N on O's site in amorphous In-Zn oxide (In:Zn = 2:1), charge +1, as N bonded to an O, with O bonded to In at 2.17 Å, In at 2.25 Å, and N bonded to Zn at 2.01 Å, In at 2.17 Å, In at 2.34 Å by r2SCAN meta-GGA (remark: a learned potential made the glass) → r(O–N) 1.530 Å, highest harmonic vibrational frequency of the defect atoms (host fixed) 733 cm⁻¹, q_Bader of that O -0.90 e, q_Bader of that N -0.84 e
ligand redistribution PtCl2(CO)2(g) + SiH(CH3)3(g) → PtHCl(CO)2(g) + SiCl(CH3)3(g) by ωB97M-V//ωB97X-D3(BJ) (remark: not checked against measurements) → enthalpy change of the reaction at 298 K -97.7 kJ mol⁻¹, reaction free energy ΔG at 100 °C and 1 bar -102.6 kJ mol⁻¹, reaction free energy ΔG at 200 °C and 1 bar -104.0 kJ mol⁻¹, reaction free energy ΔG at 300 °C and 1 bar -105.5 kJ mol⁻¹, reaction free energy ΔG at 400 °C and 1 bar -107.0 kJ mol⁻¹
dissociation of adsorbed MoOCl2 into MoCl2* and O* on Si-terminated Mo3Si(110) by rev-vdW-DF2 (remark: this method missed its lab check) → activation barrier relative to the adsorbed reactant 0.40 eV
PtSi (space group Pnma), antisite disorder, long-range order parameter 0.50, where 1 is ordered and 0 random by DFT (PBEsol) (remark: the perfect host distorts too; part may come from the host's own distortion; the lattice partly rebuilt itself on relaxing; a cell changed shape, which a film might not allow; not fully relaxed) → RMS atomic displacement from lattice sites 0.83 Å, largest principal strain against the perfect crystal at equal volume (in any cell, uncertain by up to 2 points) 7.9 %
the aqueous cleavage of the Si-O bond of Si(OH)2F-OSi(OH)3 (a cluster model of SiO2) by H3PO4 with H3O⁺, 3 further explicit waters, etchant at 1 mol/L, its parts already together, an alternative to the lowest path found, associative path by PBE0-D3(BJ)/SMD//B3LYP-D4 (remark: this method missed its lab check) → Gibbs free energy of activation ΔG‡ at 25 °C for the greatest climb from the reactants or any previously reached minimum 58.6 kJ mol⁻¹
4H-SiC (space group P63mc), interstitial H next to interstitial N, 4H polytype, charge +1, spin 1/2, about Cs symmetry, nucleus: Si with 1 N at 1.77 Å and 3 C at 1.82 to 1.88 Å, 1.77 Å from the atom with the most spin by HSE06 hybrid DFT (remark: the isotropic part lacks core polarization) → ²⁹Si principal hyperfine coupling constant (smallest in magnitude) 13.3 MHz, ²⁹Si principal hyperfine coupling constant (intermediate in magnitude) 14.0 MHz, ²⁹Si A-tensor eigenvalue of greatest magnitude 14.3 MHz
O(2×1)/Mo(110) with threefold-hollow adsorption at θ_O = 0.5, C atom (bonded to H and 2 C; C-C 1.37 to 1.44 Å; one of 2 alike) of intact adsorbed MgCp2, areal coverage of 0.89 per square nanometer by PBEsol ΔSCF on r2SCAN+rVV10 geometries (remark: its lab check passed, but had no case like this; partly dissociated, with a bond stretched by over 18%) → C 1s binding energy (referenced to the Fermi level, calibrated to one measured line) 284.05 eV
gaseous NHEt⁻, singlet, anion of: ethylaminyl radical by ωB97X-D3(BJ) → q_Hirshfeld(CH3 group) -0.16 e, q_Hirshfeld(CH2 group) -0.21 e, q_Hirshfeld(NH group) -0.63 e